Relaxed structures from a DFT study of the aqueous cleavage of the Ge-Ge bond of Ge(GeH3)2(OH)-GeH3 (a cluster model of germanium) by OH⁻ with N(CH3)4⁺; 3 further explicit waters, its parts already together

They can include metastable forms and fragments. Learned potentials proposed many of the starting structures.

The reactants' complex (4 C, 4 Ge, 29 H, 1 N and 5 O atoms, singlet), relaxed in B3LYP-D4 in a continuum of water:
43
pbc="F F F"
O -0.884 1.055 -0.592
Ge 0.678 1.917 -0.677
Ge 2.498 0.397 -1.327
Ge 0.537 3.703 -2.357
Ge 1.202 2.891 1.513
O -1.045 -0.939 -2.25
C 0.516 -3.521 2.643
N 0.196 -2.506 1.589
C -1.288 -2.452 1.378
C 0.868 -2.889 0.305
C 0.686 -1.158 2.024
O -2.843 2.365 -1.721
O -2.404 0.776 -3.994
O -2.077 1.18 1.739
H -0.953 -0.177 -1.578
H 3.07 -0.398 -0.134
H 3.667 1.207 -1.939
H 2.044 -0.628 -2.393
H 1.849 4.52 -2.42
H -0.611 4.691 -2.04
H 0.276 3.133 -3.77
H 2.573 3.609 1.476
H 0.146 3.934 1.945
H 1.273 1.816 2.62
H -0.133 -1.149 -2.502
H 0.018 -3.226 3.574
H 1.603 -3.545 2.783
H 0.152 -4.499 2.307
H -1.629 -3.445 1.06
H -1.502 -1.708 0.603
H -1.764 -2.167 2.323
H 0.619 -2.14 -0.454
H 1.95 -2.916 0.473
H 0.501 -3.877 0.003
H 0.443 -0.434 1.242
H 0.184 -0.89 2.961
H 1.771 -1.211 2.171
H -2.569 3.292 -1.782
H -2.069 1.894 -1.26
H -2.621 1.433 -3.295
H -1.896 0.097 -3.494
H -1.445 0.85 2.392
H -1.589 1.116 0.856

The products' complex (4 C, 4 Ge, 29 H, 1 N and 5 O atoms, singlet), relaxed in B3LYP-D4 in a continuum of water:
43
pbc="F F F"
O -1.831 -2.894 2.368
Ge -1.09 -1.841 1.009
Ge -2.587 -2.111 -0.92
Ge 1.159 -2.819 0.903
Ge 1.197 -1.787 -3.056
O -1.077 -0.182 1.583
C -0.353 1.699 -1.617
N 0.776 2.32 -0.851
C 1.429 3.375 -1.691
C 0.247 2.938 0.409
C 1.782 1.264 -0.503
O -0.362 -2.135 4.643
O -3.112 1.27 0.845
O 0.738 0.141 3.387
H -2.779 -2.711 2.47
H -2.511 -0.895 -1.864
H -4.047 -2.253 -0.433
H -2.229 -3.375 -1.73
H 2.221 -1.729 0.657
H 1.269 -3.858 -0.233
H 1.496 -3.527 2.233
H 2.678 -1.733 -2.644
H 0.861 -3.196 -3.577
H 0.937 -0.755 -4.169
H 0.317 -1.462 -1.844
H 0.05 1.261 -2.536
H -0.81 0.922 -0.995
H -1.085 2.481 -1.852
H 1.805 2.905 -2.608
H 0.682 4.14 -1.932
H 2.255 3.814 -1.119
H 1.084 3.398 0.947
H -0.212 2.149 1.014
H -0.497 3.696 0.138
H 2.17 0.833 -1.432
H 2.591 1.731 0.07
H 1.284 0.493 0.095
H -0.922 -2.451 3.898
H 0.084 -1.341 4.27
H -2.914 1.546 -0.061
H -2.315 0.704 1.119
H 0.037 0.042 2.647
H 1.582 -0.064 2.96

An intermediate (4 C, 4 Ge, 29 H, 1 N and 5 O atoms, singlet), relaxed in B3LYP-D4 in a continuum of water:
43
pbc="F F F"
O 0.327 2.059 3.037
Ge -0.367 1.518 1.431
Ge 0.019 3.407 -0.07
Ge -2.596 0.575 1.758
Ge 3.262 0.985 -0.941
O 0.659 0.078 0.962
C -1.504 -2.15 -3.4
N -0.799 -1.514 -2.241
C 0.651 -1.896 -2.263
C -0.921 -0.023 -2.338
C -1.42 -1.983 -0.958
O 3.082 2.064 2.513
O -0.214 -0.028 4.771
O 0.731 -1.79 2.895
H 0.132 1.379 3.729
H 1.414 4.005 0.182
H -1.053 4.479 0.213
H -0.099 2.951 -1.533
H -3.36 1.413 2.801
H -2.478 -0.878 2.253
H -3.367 0.597 0.426
H 4.132 -0.19 -1.588
H 4.392 2.104 -1.102
H 2.504 1.36 -2.296
H 1.506 0.352 0.514
H -1.405 -3.239 -3.313
H -2.56 -1.858 -3.366
H -1.038 -1.796 -4.327
H 0.724 -2.987 -2.19
H 1.088 -1.544 -3.205
H 1.15 -1.419 -1.412
H -0.387 0.424 -1.495
H -0.474 0.301 -3.285
H -1.984 0.243 -2.303
H -1.323 -3.074 -0.905
H -0.892 -1.507 -0.125
H -2.476 -1.692 -0.957
H 2.13 2.077 2.764
H 3.077 1.693 1.606
H 0.074 -0.737 4.142
H -1.174 -0.135 4.845
H 0.737 -1.147 2.136
H 0.099 -2.478 2.636
